{"formula": "Ba6Cu3Al2Ga19", "sg": "P2", "case": "far pair", "xc": "HSE12s", "remark": "doubtful", "N(E) within ~0.4 eV of EF [states/eV per atom]": 0.300}